Simulation summary

a shorted capacitor of wurtzite AlN (0001) between Ni-ended NiAl(001) electrodes, 8 cation planes thick, CsCl-type NiAl strained to fit the film, abrupt single-domain model
functional: LDA on r²SCAN+rVV10 geometries
remark: the same calculation in r2SCAN+rVV10 missed its lab check; the electrode is strained by up to 6.0%; includes any change in the interface's bonding
change in electron Schottky barrier height on polarization reversal (P away from minus toward the electrode): 0.59 eV

copper (Cu) (Fm-3m), (650)-oriented surface, unreconstructed, vicinal to (110)
functional: RPBE on rescaled PBEsol geometries
remark: not checked against measurements
specific surface energy: 1.33 J/m^2
experiment: Cu (Fm-3m): mean surface energy = 1.67 J/m²

otherwise Cl-covered Si(001)-2×1, reaction H* + H* → H2(g) (recombinative desorption) at the two atoms of one dimer (Si-H and Ge-H), 2.36 nm² cell
functional: transition-state theory on r²SCAN+rVV10
remark: this method missed its lab check on barriers; a higher saddle may lie on the way; other bonds change too; the surface rearranged as it relaxed
log10(k/s⁻¹) at 400 °C: -2.9
log10(k/s⁻¹) at 600 °C: 0.9
log10(k/s⁻¹) at 800 °C: 3.3
log10(k/s⁻¹) at 1000 °C: 4.9

W substituting for Al at the Σ5 (210)[001] symmetric tilt grain boundary in L1_2-Al$_{3}$Sc, one solute atom per 1.12 nm²
functional: r²SCAN
remark: not checked against measurements
change in ideal work of separation per segregant atom, Rice-Wang thermodynamic model, segregant at its most favourable site on either fracture surface (negative if embrittling): 0.51 eV
ΔW$_{sep}$ (solute at its lowest-energy fracture-surface site): 0.07 J/m^2
energy to transfer the solute from a substitutional site in bulk Al$_{3}$Sc to its most stable site on either fracture surface: -0.33 eV

bare TiN(100), reaction C6H9* + H2 → hexyne + H* at a full inhibitor layer of 3-hexyne (bound by hexyne → C6H9* + ½ H2; 2.8 per nm²), 1.78 nm² cell
functional: optB88-vdW//r²SCAN+rVV10
remark: r2SCAN+rVV10 missed its lab check on layers' densities and losses
reaction barrier from the adsorbed state: 0.67 eV
transition-state energy referenced to the reactants at infinite separation: 0.50 eV
ΔE$_{rxn}$ (separated reactants → adsorbed products): -0.01 eV
E(separated products) − E(separated reactants): 0.83 eV
product desorption energy: 0.84 eV

gas-phase reaction La(iPrCp)3 → La(iPrCp)2 + iPrCp
functional: r²SCAN-D4//PBE0-D3(BJ)
remark: not checked against measurements
bond dissociation enthalpy at 298 K: 397.7 kJ mol⁻¹

gaseous WH(CH3)Cp2
functional: ωB97X-D3(BJ)
total dipole moment: 1.90 D

the reaction Al(N(CH3)2)Cl2* → AlCl2* + N(CH3)2* on Al/Rh-terminated RhAl(110)
functional: r²SCAN+rVV10//rev-vdW-DF2
remark: the same calculation in rev-vdW-DF2 missed its lab check
activation energy (E$_{a}$) relative to the adsorbed reactant state: 0.67 eV
transition-state energy referenced to the vapor-phase reactant: -1.94 eV

dissociation of adsorbed H$_{2}$O into adsorbed OH and an adsorbed H atom on Si-terminated PtSi(011) (axes b < a < c)
functional: harmonic transition-state theory on rev-vdW-DF2
remark: this method missed its lab check on barriers
log10(k$_{f}$/s⁻¹) at 200 °C: 10.4
log10(k$_{f}$/s⁻¹) at 300 °C: 10.7
log10(k$_{f}$/s⁻¹) at 400 °C: 10.9
log10 of the site-normalized backward rate constant in s⁻¹ at unit coverages, 300 °C: -3.7
reactive sticking coefficient at 300 °C (log10): -0.6

gas-phase reaction RuO3 → RuO2 + O
functional: ωB97M-V//PBE0-D3(BJ)
remark: not checked against measurements; unsure, as CCSD(T) disagrees
bond dissociation enthalpy at 298 K: 377.0 kJ mol⁻¹
reaction Gibbs free energy at 298 K and 1 bar: 335 kJ mol⁻¹
reaction Gibbs free energy at 500 K and 1 bar: 306 kJ mol⁻¹
reaction Gibbs free energy at 700 K and 1 bar: 277 kJ mol⁻¹

bare Ag(111) surface, ordered monolayer of the phosphonic acid C18H39O3P (R-PO(OH)2 → RPO3H* + ½ H2, R = octadecyl)
functional: BEEF-vdW on rev-vdW-DF2 geometries
remark: this kind of calculation missed its lab check
grafting density giving the lowest per-molecule energy (of 3.47, 3.97 and 4.63): 3.47 molecules/nm²

gas-phase dissociative electron attachment e⁻ + SnCl4(NCMe) → SnCl3(NCMe)⁻ (as loosely held pieces) + Cl, NCMe: acetonitrile
functional: B2GP-PLYP-D3(BJ)//ωB97X-D3(BJ)
remark: not checked against measurements
0 K thermochemical limit for the reaction: -0.87 eV

dissociation of adsorbed CH$_{3}$F into CH$_{3}$* and F* on Al-terminated RuAl(100)
functional: harmonic transition-state theory on rev-vdW-DF2
remark: this method missed its lab check on barriers; a structure isn't fully relaxed
log10(k$_{f}$/s⁻¹) at 200 °C: 10.3
log10(k$_{f}$/s⁻¹) at 300 °C: 10.8
log10(k$_{f}$/s⁻¹) at 400 °C: 11.2
log10 of the site-normalized backward rate constant in s⁻¹ at unit coverages, 300 °C: -13.7
reactive sticking coefficient at 300 °C (log10): -1.6

anatase (titanium(IV) oxide), $\mathrm{Fe_{Ti}}$ defect
functional: DD-RSH-CAM
remark: less sure for a partly filled d or f shell; a charge may not be stable; this method missed its lab check
charge-state transition level (+2/+1) referenced to the VBM: 1.18 eV
charge-state transition level (+2/+1) under the CBM: 3.48 eV
charge-state transition level (+1/0) referenced to the VBM: 1.42 eV
charge-state transition level (+1/0) under the CBM: 3.24 eV
charge-state transition level (0/−1) referenced to the VBM: 1.54 eV
charge-state transition level (0/−1) under the CBM: 3.12 eV

gaseous Y(SH)⁺, doublet, cation of: (sulfanyl)yttrium
functional: ωB97X-D3(BJ)
Y-S internuclear distance: 2.407 Å

initially bare Ge(100), with buckled dimers (p(2×2)), after adsorbing 6.3 HCl per nm², reaction HCl(g) → HCl(surface, split or whole), 1.28 nm² cell
functional: rev-vdW-DF2//r²SCAN+rVV10
remark: r2SCAN+rVV10 missed its lab check on metals; a rebuilt layer, which a real surface needn't reach
cumulative average reaction energy up to this coverage, starting from zero: -0.95 eV
avg. reaction energy, initial coverage 4.7 nm⁻², final coverage as stated: -0.20 eV

gas-phase dissociation SiH2Ph⁺ → SiHPh⁺ + H
functional: ωB97M-V//ωB97X-D3(BJ)
remark: not checked against measurements
ΔE$_{diss}$(0 K): 3.91 eV

amorphous InGaZnO4 (cooled at 3 K/ps), hydroxyl's O at an O vacancy holding two H (charge +2)
functional: LAK ΔSCF on r²SCAN geometries
remark: a learned potential made the glass; some sites include a lasting rearrangement of the glass
1σ spread of the O 1s core-level binding-energy shift over 7 sites: 0.50 eV

beta-trisilicon tetranitride, $\mathrm{Sn_{Si}}$ defect, charge -1, spin 1/2, about Cs symmetry, nucleus: Si with 4 N at 1.69 to 1.77 Å, 3.0 Å from the atom with the most spin, mean of 2 alike
functional: DD-PBE0 on HSE06 geometries
remark: this charge is never the stable one; the isotropic part lacks core polarization
²⁹Si Fermi contact term: -2.12 MHz
anisotropic ²⁹Si hyperfine constant b (A∥ = a + 2b): -0.96 MHz

gaseous BaI2, name: barium diiodide
functional: ωB97M-V//ωB97X-D3(BJ)
remark: not checked against measurements; probably a little low, as the bonds to iodine come out too short
E(neutral) − E(anion) with both at the neutral equilibrium geometry: 0.93 eV
anion vertical detachment energy: 1.05 eV

gas-phase dissociative electron attachment e⁻ + SH(OMe) → SH⁻ + OCH3
functional: PBE0-D3(BJ)//ωB97X-D3(BJ)
remark: not checked against measurements
0 K thermochemical limit for the reaction: 0.20 eV

C6H8 (1,3-cyclohexadiene) adlayer on Ru(10-15), 1.35 nm² cell, chd: 1,3-cyclohexadiene
functional: rev-vdW-DF2
remark: not checked against measurements; at best metastable in rev-vdW-DF2
average E$_{ads}$ at 2.2 adsorbates/nm², negative for exothermic adsorption: -2.63 eV

amorphous SiO2 with 4.1 OH per nm², reaction [C4H9O3P]H* + Mo(NtBu)2(NMe2)2 → [C4H9O3P]Mo(NtBu)2(NMe2)* + HNMe2 (Mo(NtBu)2(NMe2)2 = bis(tert-butylimido)bis(dimethylamido)molybdenum) at a full inhibitor layer of butylphosphonic acid (bound by BuPO3H2 + OH* → PC4H10O3* + H2O; 3.4 per nm²), less one molecule per cell,, 1.45 nm² cell
functional: optB88-vdW//r²SCAN+rVV10
remark: not checked against measurements; a lower path may exist; one patch of a glass that a learned potential made; the slab has a lower form; the top may be a constrained point on the way into the layer
transition-state energy referenced to the reactants at infinite separation: -1.14 eV

amorphous In-Ga-Zn-O (In:Ga:Zn = 1:3:6), O atom (neighbours Ga at 1.82 Å (which has 3 O), Zn at 1.97 Å (5 O), In at 2.04 Å (5 O); 3.41 Å from the defect) at an O vacancy holding one H (charge 0; as H on metal; the missing O was bonded to 1 In, 2 Ga and 1 Zn; nearest metals Ga at 1.7 Å, Ga at 1.9 Å, Zn at 1.9 Å, In at 2.6 Å and Ga at 3.2 Å)
functional: r²SCAN
remark: a learned potential made the glass; this form is never the stable one in HSE06
atomic s spin population ρ$_{s}$ in the PAW sphere: 0.003 electrons
p component of the local spin magnetization in the PAW sphere: 0.058 electrons

amorphous indium zinc oxide with an atomic In:Zn ratio of 1:1, O atom (bonded to 2 In and 1 Zn; to 2 In and 2 Zn without the defect; 3.95 Å from the defect) at interstitial H (charge -1; as a hydroxyl; nearest metals In at 2.6 Å, In at 2.7 Å, In at 2.7 Å, Zn at 2.9 Å and Zn at 3.1 Å)
functional: r²SCAN
remark: not checked against measurements; a learned potential made the glass; metals trap two of the electrons, and in HSE06 such forms are almost never as stable as charge +1; includes a lasting rearrangement of the glass; without the cell's charged background, about 0.2 eV higher per unit of positive charge; with the core hole its sign may differ
O 1s binding energy shift without final-state effects, relative to the O average in the defect-free film: 0.19 eV
initial-state contribution to the O 1s binding energy shift, referenced to the same atom with no defect present: -0.14 eV

amorphous indium zinc oxide with an atomic In:Zn ratio of 1:3, 12 O atoms (those within 4 Å of the defect) at an O vacancy (charge +2; the missing O was bonded to 2 In and 2 Zn; nearest metals In at 2.1 Å, Zn at 2.6 Å, Zn at 2.6 Å, In at 2.7 Å and Zn at 3.2 Å)
functional: r²SCAN
remark: not checked against measurements; a learned potential made the glass; includes a lasting rearrangement of the glass; without the cell's charged background, about 0.2 eV higher per unit of positive charge
average O 1s XPS binding-energy shift (initial-state approximation, referenced to the same atoms without the defect): 0.12 eV

the reaction CC(O)O* → CO2* + C* on Ir(211)
functional: harmonic transition-state theory on r²SCAN+rVV10//rev-vdW-DF2
remark: the same calculation in rev-vdW-DF2 missed its lab check on barriers
log10(k$_{f}$/s⁻¹) at 200 °C: 2.5
log10(k$_{f}$/s⁻¹) at 300 °C: 4.6
log10(k$_{f}$/s⁻¹) at 400 °C: 6.0
log10 of the site-normalized backward rate constant in s⁻¹ at unit coverages, 300 °C: 3.4

amorphous WO3 with 4.1 OH per nm² (a model of tungsten's native oxide), reaction [C2H3O2]* + Hf(NMe2)4 → NMe2* + [C2H3O2]Hf(NMe2)3 (Hf(NMe2)4 = tetrakis(dimethylamido)hafnium) at a full inhibitor layer of acetic acid (bound by AcOH + OH* → C2H3O2* + H2O; 3.4 per nm²), 1.46 nm² cell, gas at 10 Pa
functional: transition-state theory on rev-vdW-DF2//r²SCAN+rVV10
remark: not checked against measurements; from a constrained structure, not a true saddle; may be too low, as electrons probably enter the slab's coarsely sampled conduction band; one patch of a glass that a learned potential made; with estimated vibrations
log10[k(250 °C)/s⁻¹] for the adsorbed precursor state reacting: -5.8

GaN(10-10) facet whose top Ga atoms each carry one OH and whose top N atoms each carry one H, etch step *Ga + *NH + HCl(g) + H2O(g) → *Ga-Cl + *NH-H + H2O(g) (HCl splitting its H-Cl bond over Ga and NH, with H2O as the proton's relay), 0.99 nm² cell
functional: transition-state theory on rev-vdW-DF2//r²SCAN+rVV10
remark: not checked against measurements; the products lie above the transition state
common logarithm of the rate coefficient in s⁻¹ for crossing the barrier from the adsorbed state at 25 °C: -16.2
common logarithm of the rate coefficient in s⁻¹ for crossing the barrier from the adsorbed state at 250 °C: -4.6
common logarithm of the rate coefficient in s⁻¹ for crossing the barrier from the adsorbed state at 600 °C: 1.5

fourth intermediate in the aqueous cleavage of the Si-N bond of Si(NH2)2F-N(SiH3)2 (a cluster model of silicon nitride) by acid hydrolysis with H3O⁺, 3 further explicit waters, etchant at 1 mol/L, associative path; at this point: adduct
functional: ωB97M-V/SMD//B3LYP-D4
WBI of the Si–N bond to the leaving group: 0.64
intrinsic atomic orbital (IAO) charge on the Si center: 1.80 e
leaving-nitrogen IAO charge: -1.33 e

the reaction SiCl4* → SiCl3* + Cl* on Si-terminated HfSi(210) (axes b < c < a)
functional: r²SCAN+rVV10//rev-vdW-DF2
remark: the same calculation in rev-vdW-DF2 missed its lab check; the saddle is mainly another motion than the bond's breaking
activation energy (E$_{a}$) relative to the adsorbed reactant state: 0.33 eV
transition-state energy referenced to the vapor-phase reactant: -0.35 eV

amorphous In-Ga-Zn oxide (In:Ga:Zn = 3:1:2), O atom (bonded to 3 In and 1 Ga at 2.02 to 2.22 Å), defect-free, quenched sample 3
functional: r²SCAN
remark: such values missed their lab check; a learned potential made the glass
oxygen-17 quadrupolar coupling C_Q: -1.63 MHz
η$_{Q}$: 0.76